Crystal; Space group; Functional; ΔHf [eV/atom]
SnWO5; Pmn21; PBE; -1.72